Crystal, Symmetry, Method, Remark, Formation energy per atom [eV atom⁻¹]
Hf4Ta2CN5, P-3m1, PW91, -, -1.54
MnNi2Cu intermetallic, Cmmm, DFT (LDA), not the ground state, 0.09
GeSi3C3Sn, P3m1, DFT-PBEsol, -, 0.37
ZrNbCu2 intermetallic, Amm2, DFT-r2SCAN, -, 0.03
FeNi2Zn intermetallic, Pmmm, PET-OMat-S (machine-learned potential), -, -0.12
Li4TiCrO6, C2, PBE+U, -, -2.62
WCoAl2 intermetallic, P4/mmm, DFT-PBE, -, -0.25
Ge3Si3N8, R-3m, SevenNet-0 (machine-learned potential), -, -0.42
Mo4CoPtNi2 intermetallic, P4/mmm, DFT-PBEsol, -, -0.09
PbSiGe2, P-4m2, DFT-PBE, -, 0.21
SnSrTi2O6, Fm-3m, SevenNet-0 (machine-learned potential), -, -2.70
ordered Ge0.2Si0.8C, I-4m2, DFT-PBE, -, -0.13
Ni5AuZn6 intermetallic, Pmmm, DFT-r2SCAN, doubtful: it includes the strain energy of another functional's geometry, -0.23
ZrNb5CN5, P3m1, DFT-r2SCAN, -, -1.29
MgZnZr4O10 (magnesium zinc zirconium oxide), Amm2, DFT-PBEsol, doubtful: it includes the strain energy of another functional's geometry, -3.13
In6P4SbAs, Pm, LAK, doubtful: it includes the strain energy of another functional's geometry, -0.39
CaSrSn2Se6 (calcium strontium tin selenide), Imm2, DFT-r2SCAN, -, -1.00
NaCrGe2O6, C2/c, PBE+U, -, -2.21
Pb2SnSe3 (lead tin selenide), Cmcm, optB88-vdW, doubtful: it includes the strain energy of another functional's geometry, -0.54
MnCoNi6 intermetallic, P4/mmm, DFT-PBEsol, -, -0.03
PbSi6C7, R3m, revPBE, doubtful: it includes the strain energy of another functional's geometry, 0.17
In2Pd3Ge (indium palladium germanide), R-3m, DFT-PBE, -, -0.37
ZrPtP2Cl2, P2/m, MACE-MPA-0 (machine-learned potential), -, -0.56
NiCdSn8 intermetallic, C222, PET-OMat-S (machine-learned potential), -, -0.01